Simulation summary

The band of the O-H stretch of OH bonded to Hf and Si (one mode per cell) at the reacting site before the step Hf-O-H* + Ti(OMe)4 → Hf-O-Ti(OMe)3* + MeOH (earlier: HfCl4 binds at O-H and loses Cl as HCl, then H2O replaces the grafted group's Cl with OH, releasing HCl (three times)) on α-cristobalite SiO2(101) with 4.9 single silanols per nm² (1.6 nm² cell) was studied in PBEsol (remark: not checked against measurements), where its per-cell infrared absorption intensity for light polarized normal to the surface equals 23 km/mol.